First-principles data

1. VTaSe4 (P-6m2), Sb substituting for Se (next to 3 V), under -0.8% of biaxial strain in the (0001) plane, 25% Sb: DFT (LDA) density of states within about 0.4 eV of the Fermi level 0.846 states/eV per atom, spin polarisation near the Fermi level 2.85 %, net spin moment of the cell 0.308 μB, largest spin moment on one atom 0.306 μB
2. MoNiSi (F-43m), (110) surface, 9.8 Å film: DFT-PBEsol mean distance to the nearest neighbour 2.356 Å, distance between the film's outermost nuclei 7.912 Å, shortest distance between two atoms 2.316 Å